Calculated properties

tetragonal LaAg2AlPb [I4mm], I4mm order with 50% unlike pairs; r2SCAN meta-GGA (remark: doubtful); energy per atom referenced to the P4/mmm atomic arrangement -20.12 meV per atom
cubic HfTaMn2 [Fm-3m]; r2SCAN meta-GGA (remark: doubtful: it includes the strain energy of another functional's geometry); energy per atom referenced to the P4/mmm atomic arrangement 5.999 meV per atom
cubic ordered Ba0.75Ca0.25S [Pm-3m]; HSE06 hybrid DFT; energy per atom referenced to the P4/mmm atomic arrangement 15.89 meV per atom
tetragonal Sc3IrZn2 [I4/mmm], I4/mmm order with 67% unlike pairs; DFT-LDA (remark: doubtful: it includes the strain energy of another functional's geometry); energy per atom referenced to the P4/mmm atomic arrangement -19.14 meV per atom
cubic ordered PbSe0.5Te0.5 [Fd-3m]; HSE06 hybrid DFT; energy per atom referenced to the P4/mmm atomic arrangement -27.18 meV per atom
CaSnS2 [Fd-3m]; HSE06 hybrid DFT (remark: doubtful: it includes the strain energy of another functional's geometry); energy per atom referenced to the P4/mmm atomic arrangement 42.70 meV per atom
Ta2Ag9Ni [I4/mmm], I4/mmm order with 56% unlike pairs; EAM (force field); energy per atom referenced to the P4/mmm atomic arrangement -81.50 meV per atom
orthorhombic HfPd6Al [Amm2]; mBEEF (remark: doubtful: it includes the strain energy of another functional's geometry); energy per atom referenced to the P4/mmm atomic arrangement 10.66 meV per atom
Cu9In2Ge [I4/mmm], I4/mmm order with 67% unlike pairs; SG4 (remark: doubtful: it includes the strain energy of another functional's geometry); energy per atom referenced to the P4/mmm atomic arrangement 9.648 meV per atom
orthorhombic ZrPd6Ga [Amm2]; HISS (remark: doubtful: it includes the strain energy of another functional's geometry); energy per atom referenced to the P4/mmm atomic arrangement 17.90 meV per atom
orthorhombic ordered In0.5Ga0.5As [Imma]; PET-OMat-S (machine-learned potential); energy per atom referenced to the P4/mmm atomic arrangement -15.61 meV per atom
tetragonal Zr3RuZn2 [I4/mmm], I4/mmm order with 67% unlike pairs; SG4 (remark: doubtful: it includes the strain energy of another functional's geometry); energy per atom referenced to the P4/mmm atomic arrangement 49.89 meV per atom
Ta2MnPd9 [I4/mmm], I4/mmm order with 56% unlike pairs; HSE06 hybrid DFT (remark: doubtful: it includes the strain energy of another functional's geometry); energy per atom referenced to the P4/mmm atomic arrangement -7.155 meV per atom
tetragonal Ni9AlSn2 [I4/mmm], I4/mmm order with 67% unlike pairs; r2SCAN meta-GGA (remark: doubtful: the cells may be in different spin or electronic states, so their differences needn't come from the stated change); energy per atom referenced to the P4/mmm atomic arrangement 5.506 meV per atom
TaNb2Mo3 [I4/mmm], I4/mmm order with 56% unlike pairs; HSE06 hybrid DFT (remark: doubtful: it includes the strain energy of another functional's geometry); energy per atom referenced to the P4/mmm atomic arrangement 0.386 meV per atom
tetragonal FeCo2Al3 [I4/mmm], I4/mmm order with 56% unlike pairs; MACE-MPA-0 (machine-learned potential); energy per atom referenced to the P4/mmm atomic arrangement -7.591 meV per atom
Cu2PtNiAl4 [Pmmm]; MACE-MPA-0 (machine-learned potential) (remark: doubtful: it relaxed to a cell whose proportions differ from the given one's by over 8%); energy per atom referenced to the P4/mmm atomic arrangement 14.29 meV per atom
AgGa6Sn [Amm2]; MACE-MPA-0 (machine-learned potential) (remark: doubtful: the cells may differ in a second way, such as a distortion that only some of them made, so their differences needn't come from the stated change); energy per atom referenced to the P4/mmm atomic arrangement 0.747 meV per atom
tetragonal TiAu4Zn3 [I4/mmm]; r2SCAN meta-GGA (remark: doubtful: it includes the strain energy of another functional's geometry); energy per atom referenced to the P4/mmm atomic arrangement 16.35 meV per atom